Computed values

AuAg₃ in I4/mmm, neutral V_Ag center (site 1 of 2), 32-atom cell, Au-rich by HSE06 (remark: doubtful: it includes the strain energy of another functional's geometry) => formation energy E_f 0.82 eV
Ti₂ZnO in P2₁/m, neutral Nᵢ center, 32-atom cell, from the pure elements by r2SCAN+D3(BJ)-ATM => formation energy E_f -1.97 eV
ordered YSc₀.₅In₀.₅N₂ in Cmmm, neutral V_In center, 32-atom cell, from the pure elements by PBEsol (remark: doubtful) => formation energy E_f 4.29 eV
TiNb₂Al₉ in Fmmm, neutral V_Nb center, 36-atom cell, from the pure elements by MACE-MPA-0 (machine-learned potential) => formation energy E_f 2.70 eV
Ta4WC2N3 in Cm, neutral Ta vacancy (next to 4 C and 2 N), 30-atom cell, from the pure elements by r2SCAN+SOC (remark: doubtful: it includes the strain energy of another functional's geometry) => formation energy E_f 5.35 eV
Ba2Pd4GaSb3 in P-4m2, neutral Ba vacancy, 30-atom cell, from the pure elements by r2SCAN => formation energy E_f 3.90 eV
Ni₂Sn₃ in P6₃/mmc, neutral V_Sn center (10-fold site), 30-atom cell, Sn-rich by SevenNet-0 (machine-learned potential) => formation energy E_f 1.17 eV
Co₅NiS₈ in I-4m2, neutral Ni_S center (next to 3 Co and 1 Ni), 28-atom cell, from the pure elements by HSE06 (remark: doubtful: it includes the strain energy of another functional's geometry) => formation energy E_f 3.21 eV